First-principles data

Calculations on iridium at the silicon position (Ir_Si) in β-Si3N4 (overall spin moment 0 μB when the defect charge is -3, 1 μB when it is -4) with hybrid DFT (HSE06) (remark: an unsure charge correction) yield a mass-weighted displacement ΔQ between charge states -3 and -4 of 3.94 amu^½ Å and a maximum atomic displacement between charge states -3 and -4 of 0.25 Å. Calculations on As on O's site in monoclinic HfO2 (space group P21/c) (on the O site with 3 Hf neighbours at a mean 2.08 Å, net spin 1 μB at charge +2 and 0 μB at charge +1, in a metastable form at charge +1) with hybrid DFT (HSE06) (remark: it has rearranged away from the named sites; one charge is never the lowest (negative U)) yield a mass-weighted displacement ΔQ between charge states +2 and +1 of 2.22 amu^½ Å and a maximum atomic displacement between charge states +2 and +1 of 0.16 Å. With DFT (r2SCAN), we obtain for chromium at the silicon position (Cr_Si) in 4H-SiC (space group P63mc) (Si_k site, net magnetic moment 3 μB when the charge is -1 and 4 μB when it is -2) (remark: one charge would lose its carrier to a band) a mass-weighted displacement ΔQ between charge states -1 and -2 of 0.59 amu^½ Å and a maximum atomic displacement between charge states -1 and -2 of 0.07 Å. With DFT (r2SCAN), we obtain for Pt on Si's site in α-quartz SiO2 (space group P3221) (net spin 1 μB at charge +1 and 2 μB at charge 0) (remark: the spin is unsure) a mass-weighted displacement ΔQ between charge states +1 and 0 of 3.69 amu^½ Å and a maximum atomic displacement between charge states +1 and 0 of 0.33 Å. Calculations on the complex formed by a nickel interstitial defect and a substitutional zinc atom (Ni_i–Zn_Si) in c-Si (overall spin moment 2 μB when the defect charge is 0, 1 μB when it is -1) with DD-r2SCAN (remark: the spin is unsure) yield a mass-weighted displacement ΔQ between charge states 0 and -1 of 1.62 amu^½ Å and a maximum atomic displacement between charge states 0 and -1 of 0.12 Å. Calculations on a gallium-on-nitrogen antisite defect (Ga_N) in alpha-GaN (overall spin moment 3 μB when the defect charge is +1, 2 μB when it is 0) with DD-r2SCAN yield a mass-weighted displacement ΔQ between charge states +1 and 0 of 1.68 amu^½ Å and a maximum atomic displacement between charge states +1 and 0 of 0.10 Å. With DFT (r2SCAN), we obtain for P on Al's site in alpha-Al2O3 (space group R-3c) (net spin 1 μB at charge -3 and 0 μB at charge -4) (remark: one charge is never the lowest (negative U); an unsure charge correction) a mass-weighted displacement ΔQ between charge states -3 and -4 of 2.85 amu^½ Å and a maximum atomic displacement between charge states -3 and -4 of 0.26 Å.